Computed values

bare α-Al2O3(0001), ordered monolayer of the phosphonic acid C12H27O3P (R-PO(OH)2 → RPO3H* + H*, R = dodecyl, H* on a surface anion), 5.11 molecules per nm², 1 per cell by BEEF-vdW on rev-vdW-DF2 geometries (remark: not checked against measurements; protons moved, so the layer isn't quite the equation's product; includes a rearrangement of the surface) → reaction energy per molecule relative to the uncoated surface and gas-phase molecules (negative = favorable) -3.35 eV
W(110) (clean surface), ordered monolayer of the thiol C2H6S (R-SH → RS* + ½ H2, R = ethyl), 4.72 molecules per square nanometre, with 1 in the computational cell by rev-vdW-DF2 (remark: not checked against measurements) → reaction energy per molecule relative to the uncoated surface and gas-phase molecules (negative = favorable) -2.51 eV, reaction energy per unit area relative to the uncoated surface and gas-phase molecules (negative = favorable) -11.8 eV/nm², WF of the uncoated surface 5.10 eV
clean monoclinic HfO₂(001), ordered monolayer of the amine C10H6F17N (R-NH2 → RNH2*, R = 1H,1H,2H,2H-perfluorodecyl), 3.79 molecules per square nanometre, with 1 in the computational cell by r2SCAN+rVV10 on rev-vdW-DF2 geometries (remark: not checked against measurements) → reaction energy per molecule relative to the uncoated surface and gas-phase molecules (negative = favorable) -2.50 eV
Mo(110) (clean surface), ordered monolayer of the amine C6H7N (R-NH2 → RNH2*, R = phenyl), 3.58 molecules per square nanometre, with 1 in the computational cell by BEEF-vdW on rev-vdW-DF2 geometries (remark: not checked against measurements) → reaction energy per molecule relative to the uncoated surface and gas-phase molecules (negative = favorable) -0.46 eV, WF of the uncoated surface 4.79 eV
bare Co(0001), ordered monolayer of the phosphonic acid C11H25O4P (R-PO(OH)2 → RPO3H* + ½ H2, R = 11-hydroxyundecyl), 3.17 molecules per nm², 1 per cell by rev-vdW-DF2 (remark: not checked against measurements) → reaction energy per molecule relative to the uncoated surface and gas-phase molecules (negative = favorable) -2.58 eV, reaction energy per unit area relative to the uncoated surface and gas-phase molecules (negative = favorable) -8.2 eV/nm², WF of the uncoated surface 5.22 eV
bare TiN(100), ordered monolayer of the thiol C8H18S (R-SH → RS* + ½ H2, R = octyl), 3.2 molecules per nm², 2 per cell by BEEF-vdW on rev-vdW-DF2 geometries (remark: not checked against measurements) → reaction energy per molecule relative to the uncoated surface and gas-phase molecules (negative = favorable) -1.40 eV, WF of the uncoated surface 3.15 eV
bare (101) surface of anatase TiO₂, ordered monolayer of the alcohol C12H26O (R-OH → RO* + H*, R = dodecyl, H* on a surface anion), 5.17 molecules per square nanometre, with 2 in the computational cell by BEEF-vdW on rev-vdW-DF2 geometries (remark: not checked against measurements; protons moved, so the layer isn't quite the equation's product) → reaction energy per molecule relative to the uncoated surface and gas-phase molecules (negative = favorable) -1.38 eV
pristine Cu₂O(111), ordered monolayer of the carboxylic acid C11H5F17O2 (R-COOH → RCOO* + H*, R = 1H,1H,2H,2H-perfluorodecyl, H* on a surface anion), 3.23 molecules per square nanometre, with 1 in the computational cell by rev-vdW-DF2 (remark: not checked against measurements; a non-stoichiometric surface may be more stable; includes a rearrangement of the surface) → reaction energy per molecule relative to the uncoated surface and gas-phase molecules (negative = favorable) -2.23 eV, reaction energy per unit area relative to the uncoated surface and gas-phase molecules (negative = favorable) -7.2 eV/nm²
Cu(111) (clean surface), ordered monolayer of the phosphonic acid C12H27O3P (R-PO(OH)2 → RPO3* + H2, R = dodecyl), 5.21 molecules per square nanometre, with 2 in the computational cell by BEEF-vdW on rev-vdW-DF2 geometries (remark: not checked against measurements; includes a rearrangement of the surface; without spin, though the layer may be magnetic) → reaction energy per molecule relative to the uncoated surface and gas-phase molecules (negative = favorable) -0.50 eV
clean monoclinic WO₃(001), ordered monolayer of the thiol C12H23F3S (R-SH → RS* + H*, R = 12,12,12-trifluorododecyl, H* on a surface anion), 1.84 molecules per square nanometre, with 1 in the computational cell by BEEF-vdW on rev-vdW-DF2 geometries (remark: not checked against measurements; protons moved, so the layer isn't quite the equation's product) → reaction energy per molecule relative to the uncoated surface and gas-phase molecules (negative = favorable) -1.38 eV
hydroxylated α-quartz SiO₂(0001) (9.7 geminal silanols/nm²), ordered monolayer of the aminosilane C14H16F17NSi (O-H* + R-SiMe2(NMe2) → O-SiMe2R* + HNMe2, R = 1H,1H,2H,2H-perfluorodecyl), 3.25 molecules per square nanometre, with 2 in the computational cell by r2SCAN+rVV10 on rev-vdW-DF2 geometries (remark: not checked against measurements) → reaction energy per molecule relative to the uncoated surface and gas-phase molecules (negative = favorable) -0.52 eV
bare Ru(0001), ordered monolayer of the thiol C7H8S (R-SH → RS* + ½ H2, R = benzyl), 3.97 molecules per nm², 2 per cell by BEEF-vdW on rev-vdW-DF2 geometries (remark: not checked against measurements) → reaction energy per molecule relative to the uncoated surface and gas-phase molecules (negative = favorable) -1.96 eV, WF of the uncoated surface 5.24 eV
Pt(111) (clean surface), ordered monolayer of the thiol C11H24S (R-SH → RS* + ½ H2, R = undecyl), 4.28 molecules per square nanometre, with 2 in the computational cell by r2SCAN+rVV10 on rev-vdW-DF2 geometries (remark: not checked against measurements) → reaction energy per molecule relative to the uncoated surface and gas-phase molecules (negative = favorable) -2.57 eV, WF of the uncoated surface 5.84 eV
Au(111) (clean surface), ordered monolayer of the thiol C10H5F17S (R-SH → RS* + ½ H2, R = 1H,1H,2H,2H-perfluorodecyl), 2.29 molecules per square nanometre, with 1 in the computational cell by BEEF-vdW on rev-vdW-DF2 geometries (remark: not checked against measurements; without the metal adatoms that real thiolates bind; without the herringbone reconstruction) → reaction energy per molecule relative to the uncoated surface and gas-phase molecules (negative = favorable) -0.90 eV
H-terminated Si(111) (one H per surface Si atom), ordered monolayer of the alkene C8H8 (Si-H* + R-CH=CH2 → Si-CH2CH2R*, R = phenyl), 3.13 molecules per square nanometre, with 2 in the computational cell by r2SCAN+rVV10 on rev-vdW-DF2 geometries (remark: not checked against measurements) → reaction energy per molecule relative to the uncoated surface and gas-phase molecules (negative = favorable) -1.65 eV
Ta(110) (clean surface), ordered monolayer of the phosphonic acid C10H6F17O3P (R-PO(OH)2 → RPO3H* + ½ H2, R = 1H,1H,2H,2H-perfluorodecyl), 3.72 molecules per square nanometre, with 2 in the computational cell by optB88-vdW on rev-vdW-DF2 geometries (remark: not checked against measurements) → reaction energy per molecule relative to the uncoated surface and gas-phase molecules (negative = favorable) -4.14 eV
clean monoclinic ZrO₂(1̄11), ordered monolayer of the carboxylic acid C9H18O2 (R-COOH → RCOO* + H*, R = octyl, H* on a surface anion), 2.25 molecules per square nanometre, with 1 in the computational cell by optB88-vdW on rev-vdW-DF2 geometries (remark: not checked against measurements) → reaction energy per molecule relative to the uncoated surface and gas-phase molecules (negative = favorable) -3.36 eV